Simulation summary

CaLaCu4 (No. 71) by r²SCAN => plasma frequency ω_p 4.41 eV, v_F,rms 4.93 ×10⁵ m/s, ρλ 13.7 ×10⁻¹⁶ Ω m², ω_p,min 3.57 eV, plasma frequency along the direction where it is highest 4.95 eV, ρ × λ (best axis) 12.0 ×10⁻¹⁶ Ω m²
ordered SrGe1.5Si0.5 (No. 69) by r²SCAN => plasma frequency ω_p 3.84 eV, v_F,rms 6.31 ×10⁵ m/s, ρλ 22.5 ×10⁻¹⁶ Ω m², ω_p,min 2.66 eV, plasma frequency along the direction where it is highest 4.70 eV, ρ × λ (best axis) 16.8 ×10⁻¹⁶ Ω m²
Nb2VIr (No. 131) by r²SCAN => plasma frequency ω_p 3.43 eV, v_F,rms 3.14 ×10⁵ m/s, ρλ 14.9 ×10⁻¹⁶ Ω m², ω_p,min 2.75 eV, plasma frequency along the direction where it is highest 3.73 eV, ρ × λ (best axis) 13.0 ×10⁻¹⁶ Ω m²
In5GaSn2 (Pbam) by r²SCAN => plasma frequency ω_p 7.51 eV, v_F,rms 11.1 ×10⁵ m/s, ρλ 10.3 ×10⁻¹⁶ Ω m², ω_p,min 7.00 eV, plasma frequency along the direction where it is highest 8.20 eV, ρ × λ (best axis) 8.62 ×10⁻¹⁶ Ω m²
Y2Zn3Ge4 (No. 64) by r²SCAN => plasma frequency ω_p 4.39 eV, v_F,rms 6.67 ×10⁵ m/s, ρλ 18.5 ×10⁻¹⁶ Ω m², ω_p,min 2.74 eV, plasma frequency along the direction where it is highest 5.87 eV, ρ × λ (best axis) 11.1 ×10⁻¹⁶ Ω m²
BaAg5Ga2 (No. 71) by r²SCAN => plasma frequency ω_p 5.09 eV, v_F,rms 7.34 ×10⁵ m/s, ρλ 14.6 ×10⁻¹⁶ Ω m², ω_p,min 3.83 eV, plasma frequency along the direction where it is highest 5.71 eV, ρ × λ (best axis) 11.4 ×10⁻¹⁶ Ω m²
Pd4GaBi (No. 53) by r²SCAN => plasma frequency ω_p 4.36 eV, v_F,rms 5.71 ×10⁵ m/s, ρλ 15.7 ×10⁻¹⁶ Ω m², ω_p,min 4.16 eV, plasma frequency along the direction where it is highest 4.73 eV, ρ × λ (best axis) 13.4 ×10⁻¹⁶ Ω m²
LaPd2AsP (No. 129) by r²SCAN => plasma frequency ω_p 3.95 eV, v_F,rms 5.89 ×10⁵ m/s, ρλ 19.4 ×10⁻¹⁶ Ω m², ω_p,min 2.86 eV, plasma frequency along the direction where it is highest 4.40 eV, ρ × λ (best axis) 15.2 ×10⁻¹⁶ Ω m²
Sr2Rh2Ge (No. 43) by r²SCAN => plasma frequency ω_p 2.53 eV, v_F,rms 3.76 ×10⁵ m/s, ρλ 30.1 ×10⁻¹⁶ Ω m², ω_p,min 1.78 eV, plasma frequency along the direction where it is highest 3.28 eV, ρ × λ (best axis) 18.7 ×10⁻¹⁶ Ω m²
La3NiPd2 (No. 11) by r²SCAN => plasma frequency ω_p 3.06 eV, v_F,rms 3.46 ×10⁵ m/s, ρλ 19.6 ×10⁻¹⁶ Ω m², ω_p,min 2.53 eV, plasma frequency along the direction where it is highest 3.73 eV, ρ × λ (best axis) 13.5 ×10⁻¹⁶ Ω m²
ordered Sr0.5Ca0.5Rh2 (No. 216) by r²SCAN => plasma frequency ω_p 4.65 eV, v_F,rms 3.49 ×10⁵ m/s, ρλ 9.56 ×10⁻¹⁶ Ω m²
Ra4LuMn3O12 (R-3m) by r2SCAN+U => plasma frequency ω_p 0.86 eV, v_F,rms 0.89 ×10⁵ m/s, ρλ 64.8 ×10⁻¹⁶ Ω m², ω_p,min 0.68 eV, plasma frequency along the direction where it is highest 0.94 eV, ρ × λ (best axis) 56.0 ×10⁻¹⁶ Ω m²
Sc4PdCu2Ag (R-3m) by r²SCAN => plasma frequency ω_p 4.89 eV, v_F,rms 5.05 ×10⁵ m/s, ρλ 10.9 ×10⁻¹⁶ Ω m², ω_p,min 4.84 eV, plasma frequency along the direction where it is highest 4.92 eV, ρ × λ (best axis) 10.8 ×10⁻¹⁶ Ω m²
CoInSn2Te (P4/mmm) by r2SCAN+rVV10 => plasma frequency ω_p 1.38 eV, v_F,rms 3.76 ×10⁵ m/s, ρλ 106 ×10⁻¹⁶ Ω m², ω_p,min 1.26 eV, plasma frequency along the direction where it is highest 1.58 eV, ρ × λ (best axis) 97.5 ×10⁻¹⁶ Ω m²
Sc3Ni8In (No. 160) by r²SCAN => plasma frequency ω_p 2.87 eV, v_F,rms 2.27 ×10⁵ m/s, ρλ 14.3 ×10⁻¹⁶ Ω m², ω_p,min 2.59 eV, plasma frequency along the direction where it is highest 3.00 eV, ρ × λ (best axis) 13.1 ×10⁻¹⁶ Ω m²
Co8Al (I4/mmm) by r²SCAN => plasma frequency ω_p 5.34 eV, v_F,rms 4.65 ×10⁵ m/s, ρλ 10.5 ×10⁻¹⁶ Ω m², ω_p,min 5.03 eV, plasma frequency along the direction where it is highest 5.92 eV, ρ × λ (best axis) 7.11 ×10⁻¹⁶ Ω m²
CeTeSe (No. 71) by r2SCAN+rVV10 => plasma frequency ω_p 3.05 eV, v_F,rms 3.26 ×10⁵ m/s, ρλ 44.6 ×10⁻¹⁶ Ω m², ω_p,min 0.24 eV, plasma frequency along the direction where it is highest 5.24 eV, ρ × λ (best axis) 19.1 ×10⁻¹⁶ Ω m²
Sr10Al4Si6O (No. 71) by r²SCAN => plasma frequency ω_p 1.29 eV, v_F,rms 3.61 ×10⁵ m/s, ρλ 114 ×10⁻¹⁶ Ω m², ω_p,min 0.26 eV, plasma frequency along the direction where it is highest 2.20 eV, ρ × λ (best axis) 40.1 ×10⁻¹⁶ Ω m²
Sr3Cu2Ga4 (C2/m) by r²SCAN => plasma frequency ω_p 3.15 eV, v_F,rms 4.37 ×10⁵ m/s, ρλ 23.5 ×10⁻¹⁶ Ω m², ω_p,min 2.15 eV, plasma frequency along the direction where it is highest 3.99 eV, ρ × λ (best axis) 15.0 ×10⁻¹⁶ Ω m²
GaAlGe (No. 216) by r²SCAN => plasma frequency ω_p 3.70 eV, v_F,rms 7.23 ×10⁵ m/s, ρλ 30.3 ×10⁻¹⁶ Ω m²
Ba2ScAg3Bi4 (P-4m2) by r2SCAN+rVV10 => plasma frequency ω_p 3.50 eV, v_F,rms 5.68 ×10⁵ m/s, ρλ 31.5 ×10⁻¹⁶ Ω m², ω_p,min 0.92 eV, plasma frequency along the direction where it is highest 4.24 eV, ρ × λ (best axis) 22.6 ×10⁻¹⁶ Ω m²
Zr6CuSb2 (P-62m) by r²SCAN => plasma frequency ω_p 2.82 eV, v_F,rms 2.92 ×10⁵ m/s, ρλ 18.7 ×10⁻¹⁶ Ω m², ω_p,min 1.75 eV, plasma frequency along the direction where it is highest 4.21 eV, ρ × λ (best axis) 8.50 ×10⁻¹⁶ Ω m²
Sc2Pt2Al3Si (No. 8) by r²SCAN => plasma frequency ω_p 3.49 eV, v_F,rms 5.59 ×10⁵ m/s, ρλ 24.9 ×10⁻¹⁶ Ω m², ω_p,min 2.33 eV, plasma frequency along the direction where it is highest 4.29 eV, ρ × λ (best axis) 16.9 ×10⁻¹⁶ Ω m²
Au8Zn2Al (C2/m) by r²SCAN => plasma frequency ω_p 6.60 eV, v_F,rms 10.1 ×10⁵ m/s, ρλ 12.2 ×10⁻¹⁶ Ω m², ω_p,min 5.97 eV, plasma frequency along the direction where it is highest 7.17 eV, ρ × λ (best axis) 10.7 ×10⁻¹⁶ Ω m²
ScHf3Co4 (No. 47) by r²SCAN => plasma frequency ω_p 4.20 eV, v_F,rms 5.19 ×10⁵ m/s, ρλ 15.3 ×10⁻¹⁶ Ω m², ω_p,min 4.10 eV, plasma frequency along the direction where it is highest 4.35 eV, ρ × λ (best axis) 14.1 ×10⁻¹⁶ Ω m²
SrPd5In7 (Imm2) by r²SCAN => plasma frequency ω_p 3.74 eV, v_F,rms 4.93 ×10⁵ m/s, ρλ 18.7 ×10⁻¹⁶ Ω m², ω_p,min 3.30 eV, plasma frequency along the direction where it is highest 4.29 eV, ρ × λ (best axis) 15.8 ×10⁻¹⁶ Ω m²
CaPd9In2 (No. 123) by r²SCAN => plasma frequency ω_p 3.69 eV, v_F,rms 3.45 ×10⁵ m/s, ρλ 15.1 ×10⁻¹⁶ Ω m², ω_p,min 3.29 eV, plasma frequency along the direction where it is highest 3.87 eV, ρ × λ (best axis) 14.1 ×10⁻¹⁶ Ω m²
ZrZn5 (No. 191) by r²SCAN => plasma frequency ω_p 3.41 eV, v_F,rms 4.50 ×10⁵ m/s, ρλ 22.7 ×10⁻¹⁶ Ω m², ω_p,min 3.33 eV, plasma frequency along the direction where it is highest 3.44 eV, ρ × λ (best axis) 21.7 ×10⁻¹⁶ Ω m²
KNpB12 (No. 225) by r²SCAN => plasma frequency ω_p 0.72 eV, v_F,rms 2.54 ×10⁵ m/s, ρλ 282 ×10⁻¹⁶ Ω m²
Ti3TaRh (No. 12) by r²SCAN => plasma frequency ω_p 3.58 eV, v_F,rms 2.76 ×10⁵ m/s, ρλ 11.3 ×10⁻¹⁶ Ω m², ω_p,min 2.38 eV, plasma frequency along the direction where it is highest 5.07 eV, ρ × λ (best axis) 5.88 ×10⁻¹⁶ Ω m²
Sc2MgRh3 (No. 164) by r²SCAN => plasma frequency ω_p 4.58 eV, v_F,rms 6.65 ×10⁵ m/s, ρλ 16.4 ×10⁻¹⁶ Ω m², ω_p,min 4.26 eV, plasma frequency along the direction where it is highest 4.73 eV, ρ × λ (best axis) 15.4 ×10⁻¹⁶ Ω m²
Ba2Au3Al4Ge (P-4m2) by r²SCAN => plasma frequency ω_p 4.00 eV, v_F,rms 5.17 ×10⁵ m/s, ρλ 17.1 ×10⁻¹⁶ Ω m², ω_p,min 2.15 eV, plasma frequency along the direction where it is highest 4.65 eV, ρ × λ (best axis) 12.8 ×10⁻¹⁶ Ω m²